First-principles data

With GAM, we obtain for cubic HfAuCu₄ in F4̄3m an average DOS within approximately ±0.4 eV of the Fermi level of 0.401 states/eV per atom.
Calculations on a Cu-for-Co substitution in tetragonal CoSn₂ (cobalt distannide) in I4/mcm (1 in 8) with OFR2 yield an average DOS within approximately ±0.4 eV of the Fermi level of 0.520 states/eV per atom.
Calculations on a neutral vacant Rh site in cubic Mg₂ZrRh in F4̄3m (32-atom cell) with rMGGAC yield an average DOS within approximately ±0.4 eV of the Fermi level of 0.704 states/eV per atom.
Calculations on a Zr-for-Ta substitution (15-fold site) in rhombohedral Ta₇Ir₆ in R3̄m (1 in 28) with r2SCAN+SOC yield an average DOS within approximately ±0.4 eV of the Fermi level of 0.764 states/eV per atom.
With HSE06, we obtain for a Ti-for-Sc substitution in monoclinic Sc₄Zr in C2/m (1 in 24) an average DOS within approximately ±0.4 eV of the Fermi level of 1.082 states/eV per atom.
Calculations on a Se-for-Bi substitution in tetragonal BaMn₂Bi₂ in I4/mmm (1 in 10) with PBEsol (remark: not the ground state; doubtful: it relaxed to a cell whose proportions differ from the given one's by over 8%) yield an average DOS within approximately ±0.4 eV of the Fermi level of 0.830 states/eV per atom, an electron spin polarization in an energy window around EF of -37.50 %, a net spin magnetisation per cell of 38.14 Bohr magnetons and a maximum local spin moment of 3.770 Bohr magnetons.
Calculations on triclinic Hf₄TaSSe₉ in P1 with TM yield an average DOS within approximately ±0.4 eV of the Fermi level of 0.265 states/eV per atom.
With PBEsol, we obtain for a neutral Y interstitial in hexagonal Y₃PtAl₃Si₂ in P6̄2m (27-atom cell) an average DOS within approximately ±0.4 eV of the Fermi level of 0.419 states/eV per atom.
Calculations on Al substituting for Si (next to 2 Ni) in HfPt2NiSi4 in Pm (1 in 16) with r2SCAN yield an average DOS within approximately ±0.4 eV of the Fermi level of 0.340 states/eV per atom.
Calculations on tetragonal Ti₄Fe₃Pd in P4/mmm with r2SCAN+rVV10 (remark: doubtful) yield an average DOS within approximately ±0.4 eV of the Fermi level of 0.723 states/eV per atom, an electron spin polarization in an energy window around EF of -6.70 % and a maximum local spin moment of 1.995 Bohr magnetons.
Calculations on neutral O in an interstitial position in tetragonal Mg₄RhNi in I422 (24-atom cell) with AM05 yield an average DOS within approximately ±0.4 eV of the Fermi level of 0.435 states/eV per atom.
Calculations on a neutral H interstitial in Ir3Ni7 in C2/m (30-atom cell) with HSEsol yield an average DOS within approximately ±0.4 eV of the Fermi level of 0.863 states/eV per atom.
With PBEsol, we obtain for a P-for-Sb substitution in trigonal Ba₆PtSb₂ in P31m (1 in 6) an average DOS within approximately ±0.4 eV of the Fermi level of 0.916 states/eV per atom.
With PBEsol, we obtain for a Ga-for-Co substitution in cubic Mn₂CoGe in F4̄3m (1 in 8) (remark: doubtful) an average DOS within approximately ±0.4 eV of the Fermi level of 0.786 states/eV per atom, an electron spin polarization in an energy window around EF of 64.95 %, a net spin magnetisation per cell of 24 Bohr magnetons and a maximum local spin moment of 2.665 Bohr magnetons.
Calculations on hexagonal Ru₃Ge in P6₃/mmc with LDA (remark: doubtful: the average over energy may be far from the value at the Fermi level itself, and can even change the other way) yield an average DOS within approximately ±0.4 eV of the Fermi level of 1.278 states/eV per atom.
Calculations on a neutral Sc antisite on the Ga site in cubic Sc₆Ga₂O in Fm3̄m (36-atom cell) with HSE06 yield an average DOS within approximately ±0.4 eV of the Fermi level of 0.734 states/eV per atom.
With r2SCAN, we obtain for CuMn2GeO6 in R3 an average DOS within approximately ±0.4 eV of the Fermi level of 0.396 states/eV per atom, an electron spin polarization in an energy window around EF of 99.63 % and a maximum local spin moment of 4.081 Bohr magnetons.
Calculations on a neutral vacant Al site in trigonal La₃CoAl₃Sn₂ in P31m (27-atom cell) with mBEEF yield an average DOS within approximately ±0.4 eV of the Fermi level of 0.494 states/eV per atom.
Calculations on a S-for-O substitution (next to 2 As and 1 Ru) in tetragonal RuAsO₄ in I4₁md (1 in 16) with r2SCAN yield an average DOS within approximately ±0.4 eV of the Fermi level of 0.366 states/eV per atom.
With PBEsol, we obtain for tetragonal Ta₅Mo₃ in I4mm an average DOS within approximately ±0.4 eV of the Fermi level of 0.870 states/eV per atom.
With r2SCAN+SOC, we obtain for orthorhombic In₅Bi₂Te in Fmm2 an average DOS within approximately ±0.4 eV of the Fermi level of 0.417 states/eV per atom.
With HSE06, we obtain for a Sn-for-Pd substitution in orthorhombic TaPd₂ in Immm (1 in 18) an average DOS within approximately ±0.4 eV of the Fermi level of 0.412 states/eV per atom.
Calculations on a neutral Na vacancy (6-fold site) in Na16Ba6N in Im-3m (46-atom cell) with vdW-DF-cx yield an average DOS within approximately ±0.4 eV of the Fermi level of 0.759 states/eV per atom.
With LDA, we obtain for a neutral Rh-on-Co antisite in Rh2CoAl4 in P4/mmm (28-atom cell) an average DOS within approximately ±0.4 eV of the Fermi level of 0.449 states/eV per atom.